GW (G₀W₀@r2SCAN) predicts that monoclinic TiLi2O3 has a calculated energy band gap of 5.34 eV.